Computed values

RPBE on r²SCAN geometries gives a niobium atom occupying an aluminum lattice site in Al$_{3}$Ru$_{2}$ (I4/mmm) (lowest-energy inequivalent site) (remark: not checked against measurements) a solution energy of Nb relative to bulk Nb and bulk Al of 0.14 eV.